Computed values

Formula	Space group	Method	Remark	Result
MnNb2O6	C2/m, monoclinic	CHGNet 0.3.0 (machine-learned potential)	without LO-TO splitting	highest phonon wavenumber at q = 0 (without LO–TO splitting) 807 cm⁻¹
BeCu2GeTe2Se2	C2, monoclinic	r2SCAN meta-GGA	-	volume per atom 22.9 Å3/atom
V4PdPt	P2/m, monoclinic	r2SCAN meta-GGA	-	lattice parameter along the a axis 4.012 Å; b-axis lattice constant 3.465 Å; lattice parameter c 6.302 Å; volumetric mass density 10.10 g/cm^3; average nearest-neighbor distance ⟨dNN⟩ 2.625 Å; average distance between Pt and its 12 nearest neighbours 2.714 Å
W3NbSi8	P4/mmm, tetragonal	DFT (PBEsol)	-	elastic constant C33 519.3 GPa; elastic constant C44 208.4 GPa; νH 0.178; aggregate compressional wave velocity VP 7.218 km/s; shear sound speed (polycrystalline) 4.519 km/s; elastic Debye temperature θD 620.7 K